First-principles data

According to RPBE, La2Ru6InSi3 (space group Pmm2) ([001] axis strained uniaxially by -3%) has a D(E) averaged from about 0.4 eV below to about 0.4 eV above E_F of 0.831 states/eV per atom.

According to r2SCAN meta-GGA, Al4Zr2C5 (space group R-3m) (biaxial ε_∥ = +1.5%, (0001) plane) has a D(E) averaged from about 0.4 eV below to about 0.4 eV above E_F of 0.151 states/eV per atom, an elastic strain energy of 7.788 meV/atom and a mean in-plane stress (negative in compression) of 6.797 GPa.